{"formula": "TeS₂ (tellurium disulfide)", "sg": "C2", "xc": "DFT-LDA", "bulk modulus [GPa]": 33}
{"formula": "FeNi (1 0 0)", "sg": "P4/nmm", "case": "6.1 Å film", "xc": "GGA-PBEsol", "density of states within about 0.2 eV of the Fermi level [states/eV per atom]": 1.127, "spin polarisation near the Fermi level [%]": -65.37, "largest spin moment on one atom [μB]": 2.803}
{"formula": "W2Rh3Zn", "sg": "P4/mmm", "case": "neutral Zn vacancy, 24-atom cell", "xc": "r²SCAN", "density of states within about 0.4 eV of the Fermi level [states/eV per atom]": 0.655}
{"formula": "RuMoV (1 0 1)", "sg": "P4/nmm", "case": "11.5 Å film", "xc": "GGA-PBEsol", "work function [eV]": 4.10}
{"formula": "AlCuSeTe (0 1 0)", "sg": "Cc", "case": "16.3 Å film", "xc": "HSE", "mean distance to the nearest neighbour [Å]": 2.454, "distance between the film's outermost nuclei [Å]": 15.33, "shortest distance between two atoms [Å]": 2.380}
{"formula": "Bi₂CaO₆", "sg": "P3̄1m", "xc": "AM05", "mean electron mass [m_e]": 0.35}
{"formula": "PtCuCaO₄", "sg": "Imma", "case": "neutral V_{Pt}, 28-atom cell, from the pure elements", "xc": "SevenNet-0 (machine-learned potential)", "defect formation energy [eV]": 2.48}
{"formula": "CrY₃Mg₂S₈", "sg": "R3̄m", "case": "neutral Hᵢ, 28-atom cell", "xc": "r²SCAN", "largest shift of a host atom [Å]": 1.810}
{"formula": "CrIrTlO₆", "sg": "P312", "xc": "HSE", "remark": "doubtful", "largest spin moment on one atom [μB]": 2.370}
{"formula": "Ni₄Pd₂Pt (112̄0)", "sg": "R3m", "case": "5.3 Å film", "xc": "r²SCAN", "mean distance to the nearest neighbour [Å]": 2.476, "distance between the film's outermost nuclei [Å]": 4.123, "shortest distance between two atoms [Å]": 2.338}
{"formula": "PtCaP (112̄0)", "sg": "P6̄m2", "case": "22.1 Å film", "xc": "v2-sregTM", "density of states within about 0.2 eV of the Fermi level [states/eV per atom]": 0.476}
{"formula": "Bi₈AuNi₃ (0001)", "sg": "R3̄", "case": "7.5 Å film", "xc": "r²SCAN", "mean distance to the nearest neighbour [Å]": 2.639, "distance between the film's outermost nuclei [Å]": 6.138, "shortest distance between two atoms [Å]": 2.576}
{"formula": "Ir4Co8NiPt", "sg": "C2", "xc": "GGA-PBEsol", "remark": "doubtful: it relaxed to a cell whose proportions differ from the given one's by over 8%", "volume [Å³/atom]": 11.8}
{"formula": "Al₃CuCo₂ (1 1 0)", "sg": "P4/mmm", "case": "4.0 Å film", "xc": "r²SCAN", "surface energy [J/m2]": 1.87}
{"formula": "CsFeGaF6", "sg": "P312", "case": "neutral F vacancy, 27-atom cell, from the pure elements", "xc": "r²SCAN", "defect formation energy [eV]": 5.17}
{"formula": "LaIr2CoAl4", "sg": "R-3m", "case": "neutral Al vacancy (13-fold site), 32-atom cell, from the pure elements", "xc": "HSE", "remark": "doubtful: it includes the strain energy of another functional's geometry", "defect formation energy [eV]": 4.07}